{"formula": "rhombohedral SnV₂I₆", "sg": "#160", "xc": "r2SCAN+rVV10", "largest atomic moment [μB]": 2.69, "magnetisation [T]": 0.22, "lead of parallel spins over the best other order [meV per magnetic atom]": 1}